amorphous InGaZnO4 with a low mass density of 4.75 g cm⁻³, Ga atom (neighbours O at 1.79, 1.83 and 1.88 Å; H at 1.57 Å; nearest metal Ga at 3.00 Å; 1.57 Å from the defect) at interstitial H (charge -1; as H on metal; nearest metals Ga at 1.6 Å, In at 2.3 Å, Zn at 2.7 Å, Ga at 3.0 Å and Ga at 3.0 Å); r2SCAN ΔSCF (remark: not checked against measurements; a learned potential made the glass; usually not the lowest form at this charge; includes a lasting rearrangement of the glass; without the cell's charged background, about 0.2 eV higher per unit of positive charge); core-level Ga 2p binding-energy shift (relative to its element's mean in the defect-free film): -0.51 eV
Ga2O3 in the amorphous phase, Ga atom (with a share of the trapped electrons; neighbours O at 1.87, 2.00, 2.02 and 2.16 Å; nearest metal Ga at 2.40 Å; 3.44 Å from the defect) at interstitial H (charge -1; as a hydroxyl; nearest metals Ga at 2.5 Å, Ga at 2.5 Å, Ga at 2.6 Å, Ga at 2.7 Å and Ga at 2.7 Å); LAK ΔSCF on r2SCAN geometries (remark: not checked against measurements; a learned potential made the glass; metals trap two of the electrons, and in HSE06 such forms are almost never as stable as charge +1; includes a lasting rearrangement of the glass; without the cell's charged background, about 0.2 eV higher per unit of positive charge); core-level Ga 2p binding-energy shift (relative to its element's mean in the defect-free film): -0.55 eV
amorphous 2:3:1 indium-gallium-zinc oxide, Ga atom (neighbours O at 1.84, 1.86, 1.87, 1.88 and 2.14 Å; nearest metal Zn at 3.05 Å; 2.36 Å from the defect) at interstitial H (charge +1; as a hydroxyl; nearest metals Ga at 2.4 Å, In at 2.4 Å, Zn at 2.5 Å, Ga at 2.6 Å and Ga at 2.9 Å); LAK ΔSCF on r2SCAN geometries (remark: not checked against measurements; a learned potential made the glass; without the cell's charged background, about 0.2 eV higher per unit of positive charge); core-level Ga 2p binding-energy shift (relative to its element's mean in the defect-free film): 0.13 eV
simulation model 2 of a non-crystalline SiO2 layer over non-crystalline InGaZnO4, Ga atom (bonded to 4 O at 1.82 to 1.87 Å; 2.3 Å from the defect's centre; 3.5 Å into the amorphous InGaZnO4 from the interface) at interstitial H (charge +1; 5.0 Å into the amorphous InGaZnO4 from the interface) in a stack; PBEsol ΔSCF on HSE06 geometries (remark: atoms' shifts narrowly missed their lab check; one small model of the interface; includes a wider rearrangement of the stack); core-level Ga 2p binding-energy shift (relative to the mean line inside the amorphous InGaZnO4 without the defect): 0.28 eV; initial-state part of the Ga 2p shift (relative to the mean line inside the amorphous InGaZnO4 without the defect): 0.24 eV; final-state (screening) part of the Ga 2p shift (relative to the mean line inside the amorphous InGaZnO4 without the defect): 0.04 eV
amorphous In-Ga-Zn oxide (In:Ga:Zn = 2:1:1), metal with a share of the trapped electrons at interstitial H (charge -1; with two electrons trapped on metals); r2SCAN ΔSCF (remark: not checked against measurements; a learned potential made the glass; without the cell's charged background, about 0.2 eV higher per unit of positive charge; some sites may ionize in a larger cell; some sites aren't minima in HSE06; most sites include a lasting rearrangement of the glass; most sites are probably less stable than at charge +1); core-level Ga 2p binding-energy shift (relative to its element's mean in the defect-free film, mean over 5 sites where that is Ga): -0.44 eV; core-level Ga 2p binding-energy shift (relative to its element's mean in the defect-free film, lowest of 5 sites where that is Ga): -0.78 eV; core-level Ga 2p binding-energy shift (relative to its element's mean in the defect-free film, highest of 5 sites where that is Ga): -0.15 eV
amorphous In-Ga-Zn oxide (In:Ga:Zn = 1:3:2), Ga atom (neighbours O at 1.81, 1.83, 1.89 and 1.91 Å; nearest metal In at 3.03 Å), defect-free, quenched sample 4; LAK ΔSCF on r2SCAN geometries (remark: not checked against measurements; a learned potential made the glass); core-level Ga 2p binding-energy shift (relative to its element's mean in the defect-free film): -0.02 eV
amorphous 5:1:6 indium-gallium-zinc oxide, Ga atom (with a share of the trapped electrons; neighbours O at 1.86, 1.89 and 1.90 Å; nearest metal In at 2.59 Å; 1.49 Å from the defect) at an O vacancy (charge 0; the missing O was bonded to 2 In and 1 Ga; nearest metals Ga at 1.5 Å, In at 1.8 Å, Zn at 3.2 Å, In at 3.3 Å and Zn at 3.4 Å); LAK ΔSCF on r2SCAN geometries (remark: not checked against measurements; a learned potential made the glass; includes a lasting rearrangement of the glass); core-level Ga 2p binding-energy shift (relative to its element's mean in the defect-free film): -0.50 eV
amorphous 1:3:6 indium-gallium-zinc oxide, Ga atom (neighbours O at 1.82, 1.89 and 1.90 Å; H at 1.55 Å; nearest metal Zn at 2.90 Å; 1.55 Å from the defect) at an O vacancy holding one H (charge +1; as H on metal; the missing O was bonded to 2 Ga and 1 Zn; nearest metals Ga at 1.8 Å, Zn at 2.3 Å, Ga at 2.3 Å, Zn at 3.1 Å and Ga at 3.1 Å); r2SCAN ΔSCF (remark: not checked against measurements; a learned potential made the glass; without the cell's charged background, about 0.2 eV higher per unit of positive charge); core-level Ga 2p binding-energy shift (relative to its element's mean in the defect-free film): -0.12 eV
amorphous ternary oxide containing indium and gallium in a mole ratio of 3 to 1, Ga atom (with a share of the trapped electrons; neighbours O at 1.84, 1.90 and 1.99 Å; nearest metal In at 2.82 Å; 1.6 Å from the defect) at an O vacancy holding one H (charge -1; as H on metal; the missing O was bonded to 4 In; nearest metals Ga at 1.6 Å, In at 2.2 Å, In at 2.3 Å, In at 2.6 Å and In at 3.7 Å); LAK ΔSCF on r2SCAN geometries (remark: not checked against measurements; a learned potential made the glass; it may ionize in a larger cell; metals trap two of the electrons, and in HSE06 such forms are almost never as stable as charge +1; without the cell's charged background, about 0.2 eV higher per unit of positive charge); core-level Ga 2p binding-energy shift (relative to its element's mean in the defect-free film): -0.55 eV